Computed values

HSE12s run on tetragonal TiVC (I4̄2d, #122) finished: average volume per atom = 11.6 Å3/atom